Task: estimate the DFT (PBEsol) result for Chevrel-phase EuMo6Se8.
Answer: unit-cell parameter a 9.374 Å and cell parameter along the c axis 11.94 Å
In the lab, it shows a = 9.51, c = 12 Å (rhombohedral, hexagonal axes).

Q: What does HSE06 hybrid DFT give for substitutional bismuth on the sulfur site (site 1 of 2) in InPS2Se2 in P1, no. 1 (1 in every 12 substituted)?
A: The unit-cell parameter a is 5.944 Å, the b lattice parameter is 6.006 Å, the cell parameter along the c axis is 6.287 Å, the average distance from the impurity site to its closest neighbour is 2.642 Å and the change in average atomic volume is 2.211 %.

Q: What does r2SCAN meta-GGA give for substitutional gold on the copper site (site 1 of 8) in RuCu8Al3 in P3m1, no. 156 (x_Au = 12.5%)?
A: The unit-cell parameter a is 4.142 Å, the cell parameter along the c axis is 10.36 Å, the mean dopant–neighbour distance over the 14 closest atoms is 2.790 Å and the change in average atomic volume is 4.573 %.

Task: estimate the r2SCAN+D3(BJ) result for LaFBrI in R3m, no. 160.
Answer: unit-cell parameter a 4.250 Å and cell parameter along the c axis 22.42 Å

Q: What does r2SCAN meta-GGA give for Ag substituting for Cu in KNa2Cu3P2 in R-3m (1 in 12)?
A: The unit-cell parameter a is 5.294 Å, the mean dopant–neighbour distance over the 2 closest atoms is 2.430 Å and the change in average atomic volume is 1.510 %.

Task: estimate the r2SCAN meta-GGA result for substitutional tin on the gallium site in Nb10Ga6C in P-31m, no. 162 (1 in every 12 substituted).
Answer: unit-cell parameter a 7.785 Å, cell parameter along the c axis 5.276 Å, mean dopant–neighbour distance over the 12 closest atoms 2.926 Å and change in average atomic volume 1.270 %

Q: What does HSE06 hybrid DFT give for hafnium disulfide in Fd-3m, no. 227?
A: The unit-cell parameter a is 10.38 Å, the theoretical density is 5.764 g cm⁻³, the mean nearest-neighbour (NN) spacing is 2.551 Å and the minimum interatomic distance is 2.551 Å.
Measurements on HfS2 (hexagonal, P-3m1) find a density of 6 g/cm³.

Task: estimate the DFT (PBEsol) result for EuPdP in P6_3/mmc, no. 194.
Answer: unit-cell parameter a 4.111 Å, cell parameter along the c axis 8.085 Å, theoretical density 8.120 g cm⁻³, mean nearest-neighbour (NN) spacing 2.622 Å and minimum interatomic distance 2.374 Å
Experimentally, EuPdP (P63/mmc) has a = 4.15, c = 8.112 Å (Ni2In type).

Task: estimate the r2SCAN meta-GGA result for substitutional lithium on the zirconium site (3-fold site) in hexagonal zirconium monoxide (1 in every 18 substituted).
Answer: unit-cell parameter a 5.298 Å, cell parameter along the c axis 3.160 Å, mean dopant–neighbour distance over the 3 closest atoms 2.164 Å and change in average atomic volume -0.512 %

Task: estimate the r2SCAN+D3(BJ) result for substitutional bromine on the tellurium site in tetradymite (Bi2Te2S) in R-3m, no. 166 (1 in every 14 substituted).
Answer: unit-cell parameter a 4.298 Å, cell parameter along the c axis 29.98 Å, mean dopant–neighbour distance over the 3 closest atoms 3.092 Å and change in average atomic volume 0.418 %

Q: What does r2SCAN meta-GGA give for substitutional cadmium on the zinc site in MgYAu2Zn2 in P-3m1, no. 164 (1 in every 12 substituted)?
A: The unit-cell parameter a is 4.483 Å, the cell parameter along the c axis is 6.574 Å, the mean dopant–neighbour distance over the 10 closest atoms is 2.988 Å and the change in average atomic volume is 0.914 %.

Q: What does r2SCAN meta-GGA give for Sr3Rh4Bi4 in I-42m?
A: The unit-cell parameter a is 8.315 Å and the cell parameter along the c axis is 8.313 Å.